formula; symmetry; case; theory; remark; result
hexagonal AuCuGa2O4(11-20) surface; P-6m2; film thickness 6.0 Å; PBEsol; -; surface formation energy 1.01 J m-2
Mo2SSe3; -; point defect Cl_Se (site 2 of 3) in a sheet, substituted fraction x = 1/18; HSE06; doubtful: the k-mesh, or the interpolation on it, may be too coarse; calculated largest energy gap near the Fermi level 1.751 eV
monoclinic PtNi5GeSi5; Pm; -; r2SCAN; -; "length of lattice vector a 5.649 Å; b lattice parameter 3.324 Å; cell parameter along the c axis 7.806 Å"
orthorhombic Y2Sc2BiTe3; Cmmm; -; HSE06; -; formation energy -1.27 eV atom⁻¹
orthorhombic BaSr4Ca; Amm2; -; PBEsol; -; "polycrystalline longitudinal sound velocity 2.732 km s⁻¹; polycrystalline transverse sound velocity 1.554 km s⁻¹; θ_D^el 138.6 K"
tetragonal RbKCa2Sb2; P4mm; point defect Sr_Rb, substituted fraction x = 1/4; r2SCAN; -; "total magnetic moment per cell 0.999 Bohr magnetons; largest local magnetic moment (spin contribution) 0.038 Bohr magnetons"
hexagonal VNiGa(11-20) surface; P6_3/mmc; film thickness 6.2 Å; PBEsol; -; electronic density of states near the Fermi level (within about 0.2 eV) 0.881 states/eV per atom
tetragonal NbAu4Ag; P4/mmm; point defect Va_Ag×, 24-atom host supercell; HSE06; -; electronic density of states near the Fermi level (within about 0.4 eV) 0.407 states/eV per atom
PbSnTe2; R-3m; -; LDA; doubtful: it includes the strain energy of another functional's geometry; formation energy -0.31 eV atom⁻¹
SrPd2Sb2; -; (100) slab, t ≈ 14 Å, outermost Pd atoms replaced with Ni; HSE06; -; calculated bandgap 0.00 eV
hexagonal GdPdCd; P-62m; -; PBEsol; -; "electronic density of states near the Fermi level (within about 0.4 eV) 1.017 states/eV per atom; degree of spin polarisation around E_F -32.04 %; largest local magnetic moment (spin contribution) 7.031 Bohr magnetons"
orthorhombic W8Ge2GaSi13; Imm2; far configuration; r2SCAN; -; electronic density of states near the Fermi level (within about 0.4 eV) 0.191 states/eV per atom
BaSrAg2Zn2; P-3m1; neutral Ag vacancy, 24-atom cell; r2SCAN; -; "average outward displacement of the defect's nearest neighbors 0.074 Å; maximum host-atom displacement Δr_max 0.076 Å"
triclinic Pb7Bi4Se13; P-1; point defect Cu_i×, 48-atom supercell, referenced to the pure elements; MACE-MPA-0 (machine-learned potential); -; ΔE_f 0.41 eV
orthorhombic Ta5Pt(010) surface; Cmmm; film thickness 6.7 Å; PBEsol; -; surface formation energy 3.12 J m-2
KAuTe2; P4/mbm; (100) surface, 8.0 Å film; HSE06; -; surface formation energy 0.11 J m-2